When ordered Sc0.25Al0.75N (R3m) (+0.75% (0001) biaxial strain) is calculated with vdW-DF, the cell volume per atom is 12.0 A^3/atom.
We ran DFT (PBEsol) on Pt (platinum) and found that its electronic density of states near the Fermi level (within about 0.2 eV) is 1.805 states/eV per atom, its average Fermi velocity is 4.330 10⁵ m/s, its Voigt–Reuss–Hill shear modulus is 65.43 GPa, its Hill-averaged Young's modulus is 182.6 GPa, its C11 is 356.8 GPa and its C12 is 256.0 GPa. Experiment gives it a shear modulus of 62 GPa, a Young's modulus of 168 GPa (fcc), a C11 of 347 GPa (cubic, single crystal, 298 K) and a C12 of 250.7 GPa (cubic, single crystal).
We ran r2SCAN meta-GGA on c-boron nitride (under uniaxial strain of +3.6% in the [111] direction) and found that its theoretical bandgap is 4.87 eV. Measurements on unstrained BN (cubic, F-43m) find a band gap of 6.0 eV (uncertainty 0.5 eV, X-ray emission spectra).
When In6NP2As3 (P3m1) (+2% (0001) biaxial strain) is calculated with DFT (PBEsol), the elastic strain energy is 7.389 meV per atom and the mean in-plane normal stress in the tension-positive convention is 2.334 GPa.
We ran MACE-MPA-0 (machine-learned potential) on Mo5WH6 (P-62m) and found that its cell volume per atom is 8.7 A^3/atom.
We ran DFT (PBEsol) on Au4ZnGe2 (P4/mmm) and found that its cell volume per atom is 17.7 A^3/atom.
When Ta2NbRu (Fm-3m) is calculated with r2SCAN meta-GGA, the bulk elastic modulus is 234 GPa.
When PdIn2 (I4/mcm) (ε_biax = +1.6% in the (100) plane, all other strains zero) is calculated with HSE06 hybrid DFT, the lowest optical-branch frequency at the BZ center (negative for an imaginary mode) is 73.10 cm-1.
When Sc3ZrO (Pm-3m) is calculated with OFR2, the formation energy is -1.14 eV per atom.
When PbNb2O6 (C2/m) is calculated with HSE06 hybrid DFT, the electron effective mass is 0.97 mₑ.
We ran AK13 on Hf2ZrPbO8 (I-4) and found that its electron effective mass is 1.06 mₑ.
We ran DFT (PBEsol) on RbOsF6 (R-3) and found that its lowest optical-branch frequency at the BZ center (negative for an imaginary mode) is 44.92 cm-1.
We ran PET-OMat-S (machine-learned potential) on CsCl-type RhIn (Pm-3m) (-1.6% biaxial strain in the (110) plane) and found that its lowest optical-branch frequency at the BZ center (negative for an imaginary mode) is 155.7 cm-1.
When SiAs (I4mm) is calculated with DFT-LDA, the electronic density of states near the Fermi level (within about 0.2 eV) is 0.200 states/eV per atom, the average Fermi velocity is 15.30 10⁵ m/s, the direction-averaged ωp is 8.137 eV, the intraband plasma energy for polarisation parallel to the basal plane is 9.667 eV, the Drude plasma frequency for light polarized along c is 3.427 eV and the ρ × λ (directional average) is 11.04 10⁻¹⁶ Ω m².
When Ta5MoSi2 (P-4m2) is calculated with DFT (PBEsol), the C33 is 432.0 GPa, the C44 is 92.05 GPa, the Poisson's ratio from the Hill-averaged bulk and shear moduli is 0.288, the longitudinal wave velocity of the polycrystalline aggregate is 5.162 km/s, the speed of sound (shear waves, polycrystal) is 2.814 km/s and the elastic Debye temperature θD is 371.3 K.
We ran r2SCAN meta-GGA on ZrPtSn (F-43m) (+1.5% uniaxial strain along [001]) and found that its mass density is 10.30 g/cc, its ⟨dNN⟩ is 2.768 angstrom, its shortest center-to-vertex distance in the Zr coordination polyhedron is 2.768 angstrom, its maximum distance from Zr to its first-shell neighbors is 2.768 angstrom and its avg. transverse strain εT is -0.469 %.
We ran r2SCAN meta-GGA on ZrAgInAl (Pmmm) and found that its mass density is 7.364 g/cc, its ⟨dNN⟩ is 2.952 angstrom, its unit cell dimension a is 4.122 angstrom, its cell parameter along the b axis is 4.228 angstrom, its lattice parameter c is 4.411 angstrom and its mean distance d_avg of the 12 nearest atoms from the Ag site is 3.009 angstrom.
When In2PbCl2Br2 (C2/m) is calculated with HSE06 hybrid DFT, the theoretical bandgap is 2.46 eV.
We ran SG4 on MgLuScIn (F-43m) (remark: without LO-TO splitting) and found that its highest phonon wavenumber at q = 0 (without LO–TO splitting) is 242 cm-1.
When IrZn2 (Fm-3m) is calculated with revTPSS, the cell volume per atom is 16.0 A^3/atom.
We ran HSE06+BSE on PbBr2 (P42/mnm) and found that its refractive index at 589 nm including excitonic effects is 2.643. In experiments on PbBr2 (Pnma), the refractive index is 2.53 (white light).
When SrSnS2 (Cm) is calculated with Hartree-Fock, the theoretical Eg (direct) is 5.425 eV.
We ran DD-r2SCANH on HgHfF6 (R-3) and found that its theoretical bandgap is 9.12 eV.
We ran DFT-LDA on Y2Pt3NiAl2 (P3m1) and found that its cell volume per atom is 17.4 A^3/atom.
When Co8Sn (I4/mmm) is calculated with HSE03, the cell volume per atom is 12.4 A^3/atom.
We ran DFT (PBEsol) on InGaSSe2 (Cc) and found that its theoretical bandgap is 1.47 eV.
We ran DFT (PBEsol) on CaZn2SnSi (I-4m2) (remark: without LO-TO splitting) and found that its highest phonon wavenumber at q = 0 (without LO–TO splitting) is 254 cm-1.
We ran optB86b-vdW on Hf3Au2 (I4/mmm) and found that its formation energy is -0.41 eV per atom.
When Fe7Al2 (P-3m1) (at 3 GPa) is calculated with HSE06 hybrid DFT, the electronic density of states near the Fermi level (within about 0.2 eV) is 0.304 states/eV per atom, the electron spin polarization in an energy window around EF is -14.91 % and the maximum site-projected spin moment is 3.006 μ_B.
When Ir4As4TeSe3 (R3) is calculated with HISS, the lowest optical-branch frequency at the BZ center (negative for an imaginary mode) is 121.2 cm-1.
When RbYS2 (P-3m1) is calculated with sX-LDA, the theoretical Eg (direct) is 3.235 eV.
When cubic strontium difluoride (Fm-3m) (initial structure: fluorite) is calculated with r2SCAN meta-GGA, the κl,avg (300 K) is 10.07 W/mK and the lattice thermal conductivity (κxx + κyy + κzz)/3 at room temperature with one isotope per element is 10.09 W/mK. Measurements on it find a thermal conductivity of 0.1 W/(cm K).